crystal	space group	case	theory	remark	substitutional energy [eV]
Ti₆CN₅	P1̄	phosphorus incorporated on the nitrogen sublattice (PN) (site 1 of 3), 1 in 10	MACE-MPA-0 (machine-learned potential)	-	2.96
MgZn₃O₄	Amm2	copper incorporated on the zinc sublattice (CuZn) (site 1 of 2), 1 in 12	DFT (PBE)	-	2.50
NiAs-type scandium monotelluride	P6₃/mmc	titanium incorporated on the scandium sublattice (TiSc), under +1% of biaxial strain in the (0001) plane, 1 in 18	DFT (PBEsol)	-	1.30
TaSbO5	Amm2	W substituting for Sb, 1 in 4	DFT (PBE)	doubtful	-3.17